{"compound": "product complex for the gas-phase protonolysis reaction Rh(CH₂CHCH₂)(CO)₂ + HCOOH → Rh(HCOO)(CO)₂ + CH₃CHCH₂", "system": "multiplicity: singlet", "method": "ωB97M-V//ωB97X-D3(BJ)", "remark": "not checked against measurements", "enthalpy at 298 K relative to the separated reactants [kJ/mol]": -49.8}
{"compound": "product complex of the gas-phase protolysis IrCp(CO)2 + CH3OH → Ir(CH3O)(CO)2 + CpH", "system": "multiplicity: singlet", "method": "ωB97M-V//ωB97X-D3(BJ)", "remark": "not checked against measurements", "enthalpy at 298 K relative to the separated reactants [kJ/mol]": 61.9}
{"compound": "product complex of the gas-phase reaction Zr(N(CH3)2)4 + HOSiH2OSiH2OH → Zr(OSiH2OSiH2OH)(N(CH3)2)3 + HN(CH3)2", "system": "singlet; path: proton relay through the neighboring OH; second reactant: a molecular model of a pair of neighbouring silanols; surface modeled: silica", "method": "PW6B95-D3(BJ)//ωB97X-D3(BJ)", "remark": "not checked against measurements", "enthalpy at 298 K relative to the separated reactants [kJ/mol]": -190.6}
{"compound": "the reactant complex of the gas-phase ligand exchange MoO2F2 + AlCl3 → MoO2ClF + AlCl2F", "system": "singlet", "method": "ωB97M-V//ωB97X-D3(BJ)", "remark": "not checked against measurements", "enthalpy at 298 K relative to the separated reactants [kJ/mol]": -99.3}
{"compound": "intermediate of the gas-phase ligand exchange Cu(acac)2 + AlH3 → CuH(acac) + AlH2(acac)", "system": "doublet, with both the old and the new bonds; acac: acetylacetonate", "method": "PBE0-D3(BJ)//ωB97X-D3(BJ)", "remark": "not checked against measurements", "enthalpy at 298 K relative to the separated reactants [kJ/mol]": -126.4}
{"compound": "product complex of the gas-phase ligand exchange Ru(acac)2(CO)2 + Si2H6 → RuH(acac)(CO)2 + CH3C(O)CHC(CH3)OSiH2SiH3", "system": "singlet; acac: acetylacetonate", "method": "PW6B95-D3(BJ)//ωB97X-D3(BJ)", "remark": "not checked against measurements", "enthalpy at 298 K relative to the separated reactants [kJ/mol]": -30.0}
{"compound": "intermediate of the gas-phase oxidative addition Ir(MeCp) + CH4 → IrH(MeCp)(CH3)", "system": "triplet PES, product bonds already made and reactant bonds still in place", "method": "PBE0-D3(BJ)//ωB97X-D3(BJ)", "remark": "not checked against measurements; strong spin-orbit coupling is left out", "enthalpy at 298 K relative to the separated reactants [kJ/mol]": -78.2}
{"compound": "TiF₄···N₂H₄ precursor complex on the gas-phase protolysis pathway to Ti(NH₂NH)F₃ + HF", "system": "multiplicity: singlet", "method": "ωB97M-V//ωB97X-D3(BJ)", "remark": "not checked against measurements", "enthalpy at 298 K relative to the separated reactants [kJ/mol]": -79.7}